{"formula": "CpPtMe3 + N2O thermal ALD process for Pt on Pt(111)", "case": "doses: 10 Pa for 2 s then 100 Pa for 10 s, with 5 s purges", "xc": "a mean-field microkinetic model on optB88-vdW//rev-vdW-DF2 (worse than guessing on published processes)", "remark": "this model missed its lab check; the precursor already loosens a ligand as it lands; the model has no sink for the precursor's carbon, so any that stays limits growth; no growth of Pt, with solid C favoured; that may be false, as this functional puts deposition too far uphill", "net Pt growth per cycle (100 °C) [atoms/nm²]": 0.00}